Calculated properties

Compound & Symmetry & System & Method & Remark & Lowest stable charge [e] \\
\hline
monoclinic HfO2 & P21/c & S on O's site next to a vacancy of O & DFT-HSE06 & a level of S_O–v_O may be missing; shallow levels aren't counted & -2 \\